compound & space group & system & method & mean isomer shift against Ru metal [mm/s] \\
\hline
Sc$_5$TiRu$_6$ & Cmmm & ruthenium-99 Mössbauer spectra & r2SCAN meta-GGA & -0.09 \\